Calculated properties

Crystal  Case  Method  Remark  Bader charge on the attacked W atom [e]  QTAIM charge of the leaving O atom [e]  Bader charge q of the Cl from the incoming molecule [e]  net atomic charge of the transferred H from Bader analysis [e]
amorphous WO3  reaction W-O + HCl → W-Cl + H-O of one molecule with one W-O bond, at one 1.81 Å bond picked as typical, with the attacked W bonded to 4 O, and the leaving O to 2 W at an angle of 124° to the bond, at the transition state  r²SCAN+rVV10  a learned potential made the glass; its cells are open ones, with large voids; the attacked bond doesn't fully break  2.89  -1.17  -0.48  0.51